With r2SCAN+rVV10, we obtain for monolayer MoTe2 on Ti(10-11) a unrelaxed work of separation of 1.794 J/m², a spacing of 2.366 Å, a work function of the contact of 4.065 eV and a change of vacuum level on adding the sheet of 0.237 eV.